Simulation summary

At the DFT (LDA) level, a substitutional chlorine impurity at the selenium site (Cl_Se) (site 3 of 3) in Zn6S2Se3Te [Pm] (1-in-6 replacement) shows a computed width of the largest electronic gap close to E_F of 0.404 eV and a computed energy gap between occupied and unoccupied states of 0.000 eV. At the hybrid DFT (HSE06) level, a neutral Al vacancy (next to 3 As and 1 Sb) in Al2AsSb [P3m1] (36-atom cell) shows a computed width of the largest electronic gap close to E_F of 0.801 eV, a total spin magnetic moment of the cell of 1 Bohr magnetons and a largest local spin magnetic moment μ_spin of 0.066 Bohr magnetons.